Simulation summary

[r²SCAN] ordered Ba0.75Sr0.25O (Pm-3m): shear modulus = 41.0 GPa, Young's modulus = 105 GPa, Poisson ratio = 0.28, density = 5.74 g/cm³, hydrostatic bulk modulus = 79.1 GPa, universal anisotropy index = 0.04
[r²SCAN] Lu1 Tl3 (Pm-3m): shear modulus = 12.9 GPa, Young's modulus = 35.9 GPa, Poisson ratio = 0.39, density = 12.7 g/cm³, hydrostatic bulk modulus = 54.4 GPa, universal anisotropy index = 0.86